## potassium hydrosulfide (No. 11), +2.4% biaxial strain in (001), no Poisson relaxation
PBEsol results
energy relative to the unstrained cell: 3.056 meV/atom
mean in-plane stress, positive in tension: 0.847 GPa

## ordered Mg<sub>0.5</sub>Zn<sub>0.5</sub>O (No. 31), +1.6% biaxial strain in (001), no Poisson relaxation
r2SCAN results
mean distance to the nearest neighbour: 1.969 Å
shortest distance from Mg to its first shell of neighbours: 1.969 Å
longest distance from Mg to its first shell of neighbours: 2.008 Å

## SrKI<sub>3</sub> (No. 63)
HSE06 results
computed smallest direct gap: 4.800 eV

## Rh<sub>7</sub>Ti (No. 225)
optB88-vdW results
computed band gap: 0.00 eV